A pair made of substitutional Hf on the Al site and substitutional Y on the Al site (HfAl–YAl) in w-aluminum nitride (charge 0, spin 1/2, about C1 symmetry, nucleus: Al with 4 N at 1.85 to 1.92 Å, 3.07 Å from the atom with the most spin) was studied in PBEsol on HSE06 geometries, where its ²⁷Al quadrupolar coupling constant equals 3.77 MHz and its integrated spin magnetization in the atom's Voronoi volume equals 0.092 electrons. Ge on Al's site next to Zr on Al's site in α-Al2O3 (R-3c) (charge +1, spin 1/2, about C3 symmetry, nucleus: Al with 6 O at 1.82 to 2.03 Å, 3.76 Å from the atom with the most spin, mean of 3 alike) was studied in PBEsol on HSE06 geometries (remark: this charge is never the stable one), where its ²⁷Al quadrupolar coupling constant equals 3.58 MHz and its integrated spin magnetization in the atom's Voronoi volume equals 0.003 electrons. Al on Si's site next to interstitial Li in α-quartz SiO2 (P3221) (charge -1, spin 1/2, about C1 symmetry, nucleus: Al with 4 O at 1.70 to 1.76 Å and 1 Li at 2.56 Å, part of the defect, 5.06 Å from the atom with the most spin) was studied in r²SCAN on HSE06 geometries (remark: this charge is never the stable one; the sign means little, as η is near 1), where its ²⁷Al quadrupolar coupling constant equals 7.42 MHz. Within DD-PBE0 on HSE06 geometries, Al on Si's site next to N on O's site in ZrSiO4 (I41/amd) (charge +3, spin 1/2, about C1 symmetry, nucleus: Al with 4 O at 1.70 to 1.81 Å, part of the defect, 2.94 Å from the atom with the most spin) is found to have a ²⁷Al quadrupolar coupling constant of -13.4 MHz and an integrated spin magnetization in the atom's Voronoi volume of 0.000 electrons. Within DD-PBE0 on HSE06 geometries, Al on Ge's site next to Y on Ge's site in alpha-quartz GeO2 (P3121) (charge -1, spin 1/2, about C1 symmetry, nucleus: Al with 4 O at 1.72 to 1.81 Å, part of the defect, 1.81 Å from the atom with the most spin) is found to have a ²⁷Al quadrupolar coupling constant of 12.6 MHz and an integrated spin magnetization in the atom's Voronoi volume of -0.008 electrons. Within DD-PBE0 on HSE06 geometries, Al on Ga's site next to Mg on Ga's site in beta-Ga2O3 (C2/m) (charge 0, spin 1/2, on the Ga site with 6 O at a mean 2.00 Å and the Ga site with 6 O at a mean 2.00 Å, about C1 symmetry, nucleus: Al with 6 O at 1.88 to 2.00 Å, part of the defect, 2.0 Å from the atom with the most spin) is found to have a ²⁷Al quadrupolar coupling constant of 4.78 MHz and an integrated spin magnetization in the atom's Voronoi volume of -0.007 electrons.